r2SCAN+SOC run on Sn2PbSi (space group I-42d) finished: V/N = 32.2 Å3/atom
DFT-r2SCAN run on NbSi₂C₃ (space group No. 119) finished: V/N = 11.7 Å3/atom